DFT results

We ran r2SCAN on the (11-20) surface of Be2Co (P-62m, no. 189) (ISPIN = 1) and found that its γ_surf is 2.61 J/m².
We ran r2SCAN on the (010) surface of BaSn (Cmcm, no. 63) and found that its γ_surf is 0.30 J/m².
When the (105) surface of Mg2Nb2Ag5In (P4mm) is calculated with PBEsol, the γ_surf is 1.26 J/m².
We ran r2SCAN on the (01-11) surface of C6Si5 (R-3c, no. 167) and found that its γ_surf is 2.76 J/m².
When the (001) surface of AgTeTl (Pnma, no. 62) is calculated with r2SCAN+rVV10, the γ_surf is 0.46 J/m².
We ran r2SCAN on the (331) surface of Cu7Al (Fm-3m) and found that its γ_surf is 1.77 J/m².
We ran r2SCAN on the (100) surface of Rb2Ba2Mg7Ga4F24 (Fd-3m) (remark: perhaps lowered by a distortion) and found that its γ_surf is 0.54 J/m².
We ran r2SCAN on the (100) surface of F3O3Ta2 (I213, no. 199) and found that its γ_surf is 0.87 J/m².
When the (114) surface of Ag3Mn (Imma, no. 74) is calculated with r2SCAN, the γ_surf is 1.06 J/m².
When the (0001) surface of C3InNb2Sc2 (P63/mmc, no. 194) is calculated with PBEsol, the γ_surf is 1.33 J/m².
We ran r2SCAN+U on the (11-20) surface of Ge3MgMnO8 (P63mc, no. 186) and found that its γ_surf is 1.06 J/m².
We ran r2SCAN+rVV10 on the (011) surface of PSe4Y (P-1, no. 2) and found that its γ_surf is 0.24 J/m².
When the (111) surface of Sr2GeI2 (C2/m) is calculated with r2SCAN, the γ_surf is 0.27 J/m².
We ran r2SCAN on the (0001) surface of BaRbSb (P63/mmc, no. 194) (remark: may be polar) and found that its γ_surf is 0.39 J/m².
When the (511) surface of MgRhSm4 (F-43m, no. 216) is calculated with r2SCAN, the γ_surf is 1.08 J/m².
We ran PBEsol on the (10-12) surface of Be13Li3Pd2 (P-6m2, no. 187) and found that its γ_surf is 2.06 J/m².
We ran r2SCAN on the (0001) surface of LaO2Si3 (P-3m1, no. 164) and found that its γ_surf is 0.83 J/m².
We ran r2SCAN on the (11-26) surface of Ni2O3 (R-3c, no. 167) and found that its γ_surf is 1.62 J/m².
We ran PBEsol on the (001) surface of ordered Hf0.5Zr0.5Al3 (P4/mmm, no. 123) and found that its γ_surf is 1.90 J/m².
We ran r2SCAN on the (211) surface of Ca3AlO (Pm-3m) and found that its γ_surf is 0.91 J/m².
When the (11-21) surface of Ge3La5N (P63/mcm, no. 193) is calculated with r2SCAN, the γ_surf is 0.97 J/m².
We ran r2SCAN on the (010) surface of Ga2Al5P5S3 (Pmc21) and found that its γ_surf is 0.66 J/m².
When the (101) surface of Ca3Ni8ScO16 (Pm) is calculated with r2SCAN, the γ_surf is 1.47 J/m².
When the (0001) surface of Al3LiSe14Y6 (P3, no. 143) is calculated with r2SCAN+rVV10, the γ_surf is 0.77 J/m².
We ran r2SCAN+rVV10 on the (102) surface of Zn4Al2Te5 (I41/amd) and found that its γ_surf is 0.55 J/m².
When the (010) surface of SnBrF (Pna21) is calculated with r2SCAN, the γ_surf is 0.06 J/m².
When the (001) surface of AlF4H2KNaRb (P42/mmc, no. 131) is calculated with r2SCAN, the γ_surf is 0.46 J/m².
When the (112) surface of GeLi (P4/mmm, no. 123) is calculated with r2SCAN, the γ_surf is 0.58 J/m².
We ran r2SCAN on the (100) surface of Rh2O3 (Pbcn) and found that its γ_surf is 1.57 J/m².
When the (20-21) surface of Fe9InLaPt3Sb36Sr (P3, no. 143) (ISPIN = 1) is calculated with r2SCAN (remark: may be polar), the γ_surf is 0.90 J/m².
When the (11-21) surface of Ge2Rh3Sb (P6/mmm, no. 191) is calculated with r2SCAN+rVV10 (remark: perhaps lowered by a distortion), the γ_surf is 1.28 J/m².
We ran r2SCAN on the (103) surface of NiSc2Tc (P4/mmm, no. 123) and found that its γ_surf is 1.84 J/m².